First-principles data

Task: estimate the DFT-r2SCAN result for Fe2 Ge1 in P$\bar{3}$m1, No. 164.
Answer: mean atomic volume 13.1 Å³ per atom

Q: What does r2SCAN+rVV10 give for Cs6 O1 Sn1 in R3m, No. 160 (remark: the magnetic order is undecided)?
A: The net magnetic moment μ is 0.25 μ_B/atom.